First-principles data

Calculations on a freestanding sheet of monoclinic TaNaBr6 (C2/m, no. 12) (1L) with SG4 yield an ionization energy of 6.77 eV.